Computed values

GGA-PBE gives Ba3Pb2O7 (I4/mmm) a conduction-band effective mass of 0.33 m_e.